Simulation summary

Q: What does PET-OMat-S (machine-learned potential) give for intermetallic Fe2Rh5Pt (I4/mmm, #139) (-1.5% biaxial strain in the (001) plane)?
A: The average volume per atom is 13.4 Å³ per atom.

Task: estimate the PBEsol+DMFT result for cesium cadmium cobalt hydride (CsCdCoH6) (P312, #149).
Answer: computed bandgap 1.74 eV

Task: estimate the HSE12s result for Sc4SnSb2Se (I-42m) (remark: doubtful).
Answer: mh* (harmonic average over directions) 1.052 m₀

Q: What does HSE06 give for RhC6N6H3 (P-31m) (+2.4% biaxial strain in the (0001) plane)?
A: The computed Eg^dir is 7.089 eV, the mh* (harmonic average over directions) is 3.123 m₀, the E_strained − E_unstrained is 0.972 meV/atom and the average of the two in-plane principal stresses (tension taken as positive) is 0.478 GPa.

Task: estimate the WC result for iron titanium silicide (Fe4Ti3Si) (Im-3m, #229) (at 15 GPa).
Answer: computed bandgap 0.00 eV

Q: What does PBEsol give for mercury indium gallium selenide (HgInGa4Se8) (P-42m, #111)?
A: The elastic stiffness c33 is 37.54 GPa, the elastic stiffness c44 is 15.14 GPa, the Poisson's ratio νH in the Hill approximation is 0.347, the longitudinal sound velocity vl (polycrystalline) is 2.829 km/s, the isotropic aggregate VS is 1.371 km/s and the Debye characteristic temperature from elastic data is 155.1 K.

Q: What does r2SCAN give for barium iridium rhodium phosphide (BaIrRhP2) (I-4m2, #119)?
A: The computed bandgap is 0.00 eV.

Q: What does PET-OMat-S (machine-learned potential) give for mu-phase Ta7Ni6?
A: The elastic stiffness c44 is 78.32 GPa, the Poisson's ratio νH in the Hill approximation is 0.308, the longitudinal sound velocity vl (polycrystalline) is 4.733 km/s, the isotropic aggregate VS is 2.491 km/s and the Debye characteristic temperature from elastic data is 340.1 K.